In2Si (I4/mcm) by PBEsol => ρλ along the c-axis 6.584 10⁻¹⁶ Ω m²
AlSiP (#156) by PBEsol (remark: without LO-TO splitting) => ω_max(Γ) 492 1/cm
PdYSi2 (#166) by PBEsol => intrinsic resistivity at 300 K 21.3 uOhm cm
Al3PAsSb (#44) by r2SCAN => calculated minimum direct band gap 1.547 eV
Ga3Ba2Si (#191) by PBEsol => DOS within ~0.4 eV of E_F 0.515 states/eV per atom, arithmetic mean of the Voigt and Reuss shear moduli 37.22 GPa, modulus of elasticity (Hill average) 88.24 GPa, highest phonon frequency at q = 0 for the cell used in the calculation 315.9 1/cm, energy relative to the composition-weighted average of BaSi2 and BaGa2 in their P-3m1 forms -37.35 meV atom⁻¹, Voigt-Reuss-Hill Poisson ratio ν_VRH 0.185
CuAgSb (#216) by PBEsol => DOS within ~0.2 eV of E_F 0.326 states/eV per atom, mean Fermi velocity ⟨v_F⟩ 10.23 10⁵ m/s, arithmetic mean of the Voigt and Reuss shear moduli 25.26 GPa, modulus of elasticity (Hill average) 69.40 GPa, c11 121.3 GPa, c12 76.61 GPa
NaCaCoH6 (F-43m) by PBEsol (remark: without LO-TO splitting) => ω_max(Γ) 1864 1/cm
CdInF3 (#221) by LDA => heat of formation -2.01 eV atom⁻¹
ordered CsCuTe0.75Se0.25 (#8), uniaxial strain ε = -4.5% along [100] by PBEsol+D3 => elastic strain energy 4.832 meV atom⁻¹, axial stress under uniaxial loading (tensile positive) -0.865 GPa
Sr3GeO5 (P-43m) by BLYP (remark: without LO-TO splitting) => ω_max(Γ) 698 1/cm
Ag5MgSr (#119) by HSE06 => heat of formation -0.20 eV atom⁻¹
Sn3ZrTe8 (#166) by HSE06+D3(BJ) => heat of formation -0.32 eV atom⁻¹